DFT results

Ru2Cl5Br [Amm2] / rev-vdW-DF2 / average DOS within approximately ±0.4 eV of the Fermi level: 0.726 states/eV per atom
WTiSiC3 [P3m1], N_{C} (next to 1 Ti and 3 W), substitution level 1/12 / optB86b-vdW / average DOS within approximately ±0.4 eV of the Fermi level: 0.336 states/eV per atom
ZrSi2 [C2/c], Au_{Si} (next to 4 Si and 4 Zr), substitution level 1/20 / HSE06 / average DOS within approximately ±0.4 eV of the Fermi level: 0.195 states/eV per atom
HfZr2Au2NiAl3 [Amm2] / PBEsol / average DOS within approximately ±0.4 eV of the Fermi level: 0.477 states/eV per atom
Pd3Au8 [C2/m], V_{Au}⁰ (site 1 of 4), 33-atom simulation cell / HSEsol / average DOS within approximately ±0.4 eV of the Fermi level: 0.231 states/eV per atom
Sc3AsS2 [P-3m1], P_{As}, substitution level 1/4 / PBEsol+SOC / average DOS within approximately ±0.4 eV of the Fermi level: 0.423 states/eV per atom
NbWTi2C4 [R-3m], W_{Nb}⁰, 32-atom simulation cell / AM05 / average DOS within approximately ±0.4 eV of the Fermi level: 0.348 states/eV per atom
ScHfPd6 [P4/mmm] / SCAN / average DOS within approximately ±0.4 eV of the Fermi level: 0.444 states/eV per atom
RuNiGaAl [Pmmm] / HSE06 / average DOS within approximately ±0.4 eV of the Fermi level: 0.182 states/eV per atom
ZrNb2N3 [R32], C substituting for N, 16.7% C / HSE06 / average DOS within approximately ±0.4 eV of the Fermi level: 0.298 states/eV per atom
SrPd2Bi [R-3m], Mg_{Bi}, substitution level 1/8 / MS1 (remark: doubtful) / average DOS within approximately ±0.4 eV of the Fermi level: 0.444 states/eV per atom
Fe5Al2Si [Fmmm], Zn_{Al}, substitution level 1/8 / PBEsol / average DOS within approximately ±0.4 eV of the Fermi level: 0.761 states/eV per atom / net spin magnetisation per cell: 0.049 μ_B / maximum site-projected spin moment: 2.092 μ_B